Calculated properties

PdSc6Si2 (P31m, #157), As_Si defect, 1 in every 6 substituted
functional: PBEsol
remark: doubtful: the cells may differ in a second way, such as a distortion that only some of them made, so their differences needn't come from the stated change
average DOS within approximately ±0.4 eV of the Fermi level: 1.229 states/eV per atom

Sc4IrAg3 (R-3m), neutral Ag vacancy (next to 3 Ag, 3 Ir and 8 Sc), 32-atom cell
functional: optB88-vdW
average DOS within approximately ±0.4 eV of the Fermi level: 0.831 states/eV per atom

ZnPSeS2 (C2/m), sheet, 2 layers
functional: HSE06+D3
calculated direct band gap: 3.270 eV

Ba3Fe2O9Sn (P4/mmm, #123), V_Ba^{0} defect (site 2 of 2), 30-atom supercell, referenced to the pure elements
functional: SCAN
remark: doubtful: it includes the strain energy of another functional's geometry
formation energy E_f: 9.89 eV

GaSr3Zn3 (P-1, #2), (001) slab, slab thickness = 14.6 Å
functional: HSE06
remark: doubtful: it includes the strain energy of another functional's geometry
surface formation energy: 0.67 J m⁻²

Rh4Sn3Sr2Zn (C222, #21), Sb_Sn defect (5-fold site), 1 in every 9 substituted
functional: PBEsol
average DOS within approximately ±0.4 eV of the Fermi level: 0.487 states/eV per atom

Bi4Te4SeS (P2/m)
functional: PET-OMAD-S+D3(BJ) (machine-learned potential)
volume per atom: 29.3 Å^3/atom

Al3Co3Li3Nb2V (Cc, #9)
functional: r2SCAN
remark: doubtful: the gap is so narrow that the bands may be inverted
hole effective mass (harmonic mean over directions): 0.819 m0